DFT results

Formula; Symmetry; Case; Functional; Remark; Result
Sc2Co3Al; R-3m; -; r2SCAN meta-GGA; -; Fermi velocity (RMS average) 2.66 10⁵ m/s
ordered Hf0.875Ti0.125O2; P-1; -; r2SCAN meta-GGA; -; V/N 11.3 Å³ per atom
Bi2 Cl1 S4 Sc1; C2/m; -; HSE06 hybrid DFT; -; computed min. direct gap 2.82 eV
Fe2 Ga3 Mn1; P4/mmm; -; r2SCAN meta-GGA; -; net magnetization 0.00 μB per atom
Zr2TaC3; I4/mmm; -; r2SCAN meta-GGA; -; V/N 12.3 Å³ per atom
Sc4 Y1 Zr1; Amm2; -; GGA-PBEsol; -; K_0 59 GPa
Cs1 Mn1 Se3 Sm1; Cmcm; -; Boltzmann equation in r2SCAN+rVV10; without scattering by spins; "lattice thermal conductivity anisotropy ratio κ_max/κ_min at 300 K (BTE, r2SCAN) 3.41; r2SCAN BTE phonon thermal conductivity κ_ph in the direction of poorest heat conduction at 300 K 0.66 W/m·K; average lattice thermal conductivity at 300 K (r2SCAN+rVV10) 1.41 W/m·K"
Ge1 In1 Te3; P-31m; -; HSE06 hybrid DFT; -; computed min. direct gap 1.28 eV
Ag2 Cr1 F8; P-1; (10-1) face; r2SCAN meta-GGA; -; surface energy 0.12 J/m2
ordered Sc0.25Al0.75N; Amm2; -; DD-RSH-CAM; -; computed DD-RSH-CAM minimum direct gap minus fundamental gap 0.21 eV
brownmillerite-type Sr2Fe2O5; Ima2; -; r2SCAN+U+rVV10, with HSE06's ε∞; -; "largest squared coupling factor of the longitudinal thickness mode 0.8 %; maximum longitudinal piezoelectric voltage coefficient 25.5 mV m/N; max. harvester FoM e31,f²/ε 3.8 GPa; maximum thickness-shear electromechanical coupling coefficient k² 2.5 %"
As2 K2 Pt1; Cmcm; -; HSE06 hybrid DFT; -; net magnetization 0.00 μB per atom
O9 Tl1 V3; C2/c; window: 700 1400; r2SCAN meta-GGA; -; "Raman scattering efficiency of the strongest peak in the 700–1400 cm⁻¹ range 312.7 10⁻⁹ per cm and steradian; total Raman efficiency S_tot in the 700–1400 cm⁻¹ window without LO lines 867.7 10⁻⁹ per cm and steradian; integrated intensity of the strongest Raman peak between 700 and 1400 cm⁻¹ relative to the whole spectrum 14 %; frequency of the highest optical mode at q = 0 neglecting LO–TO splitting 1012 1/cm"
post-titanite CaGe2O5; -; -; r2SCAN meta-GGA; -; lattice thermal conductivity along the most conductive direction at 300 K (r2SCAN) 11.97 W/m·K
NdPdI; P-3m1; -; r2SCAN+rVV10; -; formation energy per atom -1.18 eV per atom
La5Ge3; P63/mcm; -; r2SCAN, for the best-conducting or the mean polarisation; above a zero of ε1 at 0.31 eV that is too damped to count; lowest plasmon energy (best-conducting or mean polarization) 8.96 eV
Bi2 Sr1 Te4; R-3m; -; GGA-PBEsol; -; "computed min. direct gap 0.52 eV; computed SOC-corrected band gap 0.11 eV"
Zr3SnC; Cmcm; (150) surface; r2SCAN meta-GGA; -; surface energy 1.78 J/m2
LiMgPdSn; F-43m; -; the Boltzmann equation for a metal (r2SCAN, scaled by Ziman's formula, with PBEsol's spin-orbit correction); -; r2SCAN Ziman electron-phonon resistivity at 77 K, SOC-corrected where applicable 1.51 micro-ohm cm
Na2 O3 Zn2; P21/c; -; HSE06, on the structure from r2SCAN, of the electrons alone, at long wavelengths; -; "optical birefringence from the HSE06 hybrid functional 0.059; index of refraction calculated with HSE06 1.795"
Dy3GaO6; Cmc21; wavelength: 213, thickness: 1200, diameter: 40, bias: 3, gap: HSE06, bands: semilocal, electron mobility: 50, hole mobility: 2; a photodiode's simulation (drift-diffusion from r2SCAN and HSE06, with an input set by hand); with an input set by hand; "photodiode f_3dB 6.65 GHz; quantum efficiency at a wavelength of 213 nm 99 %; bandwidth-efficiency product (BEP) 6.59 GHz; photocurrent density at saturation 1305.8 A/cm²"
barium hexaboride; Pm-3m; -; r2SCAN meta-GGA; -; "hyperbolic window width ΔE 0.00 eV; CIE 1976 a,b chroma 1; CIELAB L* 63; redness (a*) 0.00; b* 1; solar absorptivity of a planar surface 71 %"
Mg1 Se3 Zn2; Cc; (33-1) face; r2SCAN meta-GGA; -; surface energy 0.46 J/m2
N1 O5 Sc5; Cm; -; r2SCAN meta-GGA; -; formation energy per atom -3.24 eV per atom
Ba2 O8 Pb3; C2/m; -; PBEsol, with the gap widened to HSE06's; -; "high-frequency dielectric constant with the band gap corrected to the HSE06 value 4.0; static dielectric constant with the band gap corrected to the HSE06 value 12.3"
Be1 Hg2 Te3; Cc; temperature: 300; Boltzmann equation in r2SCAN+rVV10; -; "average lattice thermal conductivity at 300 K (r2SCAN+rVV10) 0.658 W/m·K; r2SCAN BTE phonon thermal conductivity κ_ph in the direction of poorest heat conduction at 300 K 0.59 W/m·K; lattice thermal conductivity anisotropy ratio κ_max/κ_min at 300 K (BTE, r2SCAN) 1.24; r2SCAN BTE mode-averaged phonon linewidth normalized by frequency at 300 K 5.09 %; off-diagonal fraction κ_OD/κ_L at 300 K (BTE, r2SCAN) 14.88 %"
Ba3 Cd2 Li5; P4/mbm; -; linear response in r2SCAN; -; electron-phonon coupling constant λ 0.54
Cr4 Ge1 Se8; F-43m; -; r2SCAN meta-GGA; the magnetic order is undecided; "largest local moment 2.88 μB; μ_0M_s 0.47 T; Fermi-level spin polarization magnitude 83 %; lowest energy among non-FM spin configurations, referenced to FM -1 meV per magnetic atom"
C3 Ta1 Ti2; P-3m1; -; r2SCAN meta-GGA; -; "hyperbolic window width ΔE 0.00 eV; CIE 1976 a,b chroma 6; CIELAB L* 69; redness (a*) -3; b* -6; minimum ħω_p over polarizations 5.35 eV"
potassium metaarsenate; P-1; -; r2SCAN meta-GGA; -; "optical dielectric constant 2.41; min. optical phonon freq. 36 1/cm; highest Γ-point phonon frequency including LO–TO splitting 992 1/cm; polar coupling factor 1/ε(∞) − 1/ε(0) 0.245"
Ag1 Al1 Cd1 Te3; Cc; -; r2SCAN meta-GGA; -; "crystal density 5.41 g/cm3; ΔE vs. competing phases 19 meV atom⁻¹; cohesive energy of the solid 2.85 eV per atom"
TiTa; P21/m; -; r2SCAN meta-GGA; -; K_0 147 GPa